Simulation summary

## GaTa3O9 (C2/c)
derived from a search for surface states (r²SCAN) results
surface-to-bulk band gap ratio (semilocal DFT): 89 %

## Hg2CdZnS4 (I-42m, No. 121)
derived from a search for surface states (r²SCAN) results
surface-to-bulk band gap ratio (semilocal DFT): 100 %

## zinc-blende GaP (F-43m, No. 216)
derived from a search for surface states (r²SCAN) results
surface-to-bulk band gap ratio (semilocal DFT): 72 %

## Pb2P2Se6 (P21/c)
derived from a search for surface states (r²SCAN+rVV10) results
remark: may differ on a face or cut of like energy
surface-to-bulk band gap ratio (semilocal DFT): 98 %

## Zn2GeSiN4 (P21, No. 4)
derived from a search for surface states (r²SCAN) results
surface-to-bulk band gap ratio (semilocal DFT): 82 %

## ordered Mg0.75Hg0.25O (Pmn21, No. 31)
derived from a search for surface states (r²SCAN) results
surface-to-bulk band gap ratio (semilocal DFT): 93 %

## Dy2S3 (Pnma)
derived from a search for surface states (r²SCAN+rVV10) results
remark: may differ on a face or cut of like energy; 4f levels left out
surface-to-bulk band gap ratio (semilocal DFT): 98 %

## CdGeN2 (Pna21, No. 33)
derived from a search for surface states (r²SCAN) results
remark: may differ on a face or cut of like energy
surface-to-bulk band gap ratio (semilocal DFT): 60 %

## Sn3WO6 (R-3)
derived from a search for surface states (r²SCAN) results
remark: a learned potential puts a cut that couldn't be used 0.21 J/m² lower
surface-to-bulk band gap ratio (semilocal DFT): 100 %

## ZrOSe (P213, No. 198)
derived from a search for surface states (r²SCAN) results
remark: may differ on a face or cut of like energy
surface-to-bulk band gap ratio (semilocal DFT): 97 %

## Ba6Ga2O8(O2) (I4/m)
derived from a search for surface states (r²SCAN) results
surface-to-bulk band gap ratio (semilocal DFT): 91 %

## TlCuHfSe3 (Cmcm)
derived from a search for surface states (r²SCAN) results
remark: a narrow gap among heavy atoms, without spin-orbit coupling
surface-to-bulk band gap ratio (semilocal DFT): 92 %

## Zn3Mo2O9 (P21/m, No. 11)
derived from a search for surface states (r²SCAN) results
remark: may differ on a face or cut of like energy
surface-to-bulk band gap ratio (semilocal DFT): 94 %

## Dy2Sn2O7 (Fd-3m)
derived from a search for surface states (r²SCAN) results
remark: 4f levels left out
surface-to-bulk band gap ratio (semilocal DFT): 73 %

## PrB2O4Cl (P-1, No. 2)
derived from a search for surface states (r²SCAN) results
remark: 4f levels left out
surface-to-bulk band gap ratio (semilocal DFT): 97 %

## In3TaO7 (P-1, No. 2)
derived from a search for surface states (r²SCAN) results
remark: the crystal distorts in a learned potential
surface-to-bulk band gap ratio (semilocal DFT): 91 %

## Ag2HgSiTe3Se (P1, No. 1)
derived from a search for surface states (r²SCAN+rVV10) results
remark: a learned potential puts a cut that couldn't be used 0.07 J/m² lower
surface-to-bulk band gap ratio (semilocal DFT): 90 %

## cubic BAs
derived from a search for surface states (r²SCAN) results
surface-to-bulk band gap ratio (semilocal DFT): 35 %

## ZnGaAsS (R3m)
derived from a search for surface states (r²SCAN) results
surface-to-bulk band gap ratio (semilocal DFT): 100 %

## SrYSi4N7 (P63mc, No. 186)
derived from a search for surface states (r²SCAN) results
surface-to-bulk band gap ratio (semilocal DFT): 83 %

## CaHfN2 (R-3m, No. 166)
derived from a search for surface states (r²SCAN) results
surface-to-bulk band gap ratio (semilocal DFT): 94 %

## InAlO3 (P63/mmc, No. 194)
derived from a search for surface states (r²SCAN) results
surface-to-bulk band gap ratio (semilocal DFT): 61 %

## gamma-In2Se3
derived from a search for surface states (r²SCAN+rVV10) results
remark: may differ on a face or cut of like energy; a learned potential puts a cut that couldn't be used 0.12 J/m² lower
surface-to-bulk band gap ratio (semilocal DFT): 86 %

## Cu2BeSiTe4 (I-4, No. 82)
derived from a search for surface states (r²SCAN) results
remark: may differ on a face or cut of like energy; a learned potential puts a cut that couldn't be used 0.05 J/m² lower
surface-to-bulk band gap ratio (semilocal DFT): 0.00 %

## defect chalcopyrite CdAl2Te4 (I-4, No. 82)
derived from a search for surface states (r²SCAN+rVV10) results
remark: may differ on a face or cut of like energy
surface-to-bulk band gap ratio (semilocal DFT): 71 %

## As4Se4 (P21/c)
derived from a search for surface states (r²SCAN) results
remark: may differ on a face or cut of like energy
surface-to-bulk band gap ratio (semilocal DFT): 100 %

## PbSb2O6-type CaSb2O6 (P-31m, No. 162)
derived from a search for surface states (r²SCAN) results
surface-to-bulk band gap ratio (semilocal DFT): 93 %

## BaErCuS3 (Cmcm)
derived from a search for surface states (r²SCAN+rVV10) results
remark: 4f levels left out
surface-to-bulk band gap ratio (semilocal DFT): 100 %

## LaCuSe2 (P21/c, No. 14)
derived from a search for surface states (r²SCAN) results
surface-to-bulk band gap ratio (semilocal DFT): 98 %

## Tl2Pt2O7 (Fd-3m, No. 227)
derived from a search for surface states (r²SCAN) results
remark: may differ on a face or cut of like energy; a learned potential puts a cut that couldn't be used 0.16 J/m² lower
surface-to-bulk band gap ratio (semilocal DFT): 11 %

## Al4SiC4 (Pnma, No. 62)
derived from a search for surface states (r²SCAN) results
remark: may differ on a face or cut of like energy
surface-to-bulk band gap ratio (semilocal DFT): 0.00 %

## Sn2Ge2O7 (P-1)
derived from a search for surface states (r²SCAN) results
surface-to-bulk band gap ratio (semilocal DFT): 79 %